Calculated properties

compound  symmetry  system  method  remark  result
monoclinic Co4Fe2NiRu3  Pm, monoclinic  -  TM  doubtful: it includes the strain energy of another functional's geometry  heat of formation 0.16 eV atom⁻¹
Na2ZrTeO6  R-3  Ta substituting for Zr, 1 in 4  DFT-HSE06  -  theoretical width of the largest electronic gap close to EF 3.785 eV; theoretical HOMO-LUMO energy gap ΔEHL 0.000 eV
monoclinic Mg3MoN4  C2/m, monoclinic  (110) slab, slab thickness = 11.2 Å  DFT-r2SCAN  -  conduction band minimum below the vacuum level 2.51 eV
trigonal Pt2S2Se4Sn  P3m1, trigonal  -  r2SCANh  doubtful  theoretical width of the largest electronic gap close to EF 0.307 eV; theoretical HOMO-LUMO energy gap ΔEHL 0.307 eV
TaNb6Co6  R-3m  -  DFT-PBEsol  -  second-order elastic constant C33 394.0 GPa; second-order elastic constant C44 85.63 GPa; VRH Poisson's ratio 0.299; polycrystalline P-wave velocity 6.127 km s⁻¹; isotropic aggregate VS 3.279 km s⁻¹; θD from the mean sound velocity 454.0 K
MoPt2  -  (001) film, about 12 Å thick, with Au for the outermost Pt  DFT-PBEsol  -  avg. NN distance rNN 2.723 Å; thickness excluding van der Waals radii 11.17 Å; distance from a substituted site to the nearest host atom in the film 2.803 Å
tetragonal CoCuPt  I4mm, tetragonal  -  DFT-r2SCAN  -  net magnetic moment μ 0.75 Bohr magnetons per atom
stannite Cu2HgSe4Sn  -  Re incorporated on the Sn sublattice, sublattice concentration 1/4  DFT-PBEsol  -  ΔE_sub 2.36 eV
tetragonal FeSc5Zn4  P4/mmm, tetragonal  -  DFT-HSE06  -  density of states within about 0.2 eV of the Fermi energy 0.477 states/eV per atom
monoclinic CuH2K  C2/m, monoclinic  (110) slab, slab thickness = 16.6 Å  HISS  -  theoretical direct gap Eg,dir 3.093 eV
hexagonal Pb3RuSn5  P-62m, hexagonal  -  DFT-PBEsol  -  θD from the mean sound velocity 129.2 K
Sn3Si13  Cm  neutral Li interstitial, 32-atom cell  DFT-PBEsol  doubtful: it relaxed to a cell whose proportions differ from the given one's by over 8%  theoretical HOMO-LUMO energy gap ΔEHL 0.000 eV
wurtz-stannite CdCu2S4Si  -  Bi incorporated on the Cd sublattice, sublattice concentration 1/4  DFT-r2SCAN  -  net magnetic moment of the simulation cell (spin only) 1 μ_B; maximum local spin moment 0.316 μ_B
monoclinic As4S3Sc8  C2/m, monoclinic  Zr incorporated on the Sc sublattice (next to 2 As and 3 S), sublattice concentration 1/16  vdW-DF2  -  density of states within about 0.4 eV of the Fermi energy 0.463 states/eV per atom
ZrTaNb4N6  P3m1  neutral Nb vacancy (site 2 of 4), 48-atom cell  DFT-r2SCAN  -  density of states within about 0.4 eV of the Fermi energy 0.280 states/eV per atom
monoclinic FeNiSe4  C2/m, monoclinic  nanosheet, 2L  HSEsol  -  maximum local spin moment 2.617 μ_B
orthorhombic BiLiNa2O4  Fmmm, orthorhombic  -  HLE16  -  optical transition energy (median) 4.908 eV
L12 Fe3Ga  Pm-3m, cubic  Be incorporated on the Fe sublattice, x_Be = 16.7%  PBEsol+DMFT  -  long-time d-shell moment in the paramagnet (maximum over sites) 1.665 μ_B; largest instantaneous d-shell magnetic moment 2.238 μ_B
tetragonal ordered Hf0.5Zr0.5GeAs  P4mm, tetragonal  P incorporated on the As sublattice (5-fold site), sublattice concentration 1/8  DFT-PBEsol  -  ΔE_sub -0.14 eV
Ag12Ga3Sn  P4/mmm  Pb substituting for Ga (site 2 of 2), 1 in 6  DFT-r2SCAN  doubtful: the k-mesh, or the interpolation on it, may be too coarse  cell length a 4.321 Å; cell length c 15.30 Å; average distance from the dopant site to its 12 nearest neighbors 3.019 Å
orthorhombic Ga2O3  Pbcn, orthorhombic  (100) slab, slab thickness = 14.7 Å  HISS  doubtful: it includes the strain energy of another functional's geometry  surface formation energy 1.29 J/m²
cubic AlIrMnNb  F-43m, cubic  (110) slab, slab thickness = 4.3 Å  DFT-r2SCAN  -  maximum local spin moment 4.224 μ_B
Cs2CuBrCl6  I4/mmm  -  DFT-r2SCAN  doubtful  reciprocal of the direction-averaged inverse hole effective mass 0.686 m₀
ScAg2Zn  Cmcm  (110) surface, 10.2 Å film  DFT-PBEsol  -  vacuum work function 3.75 eV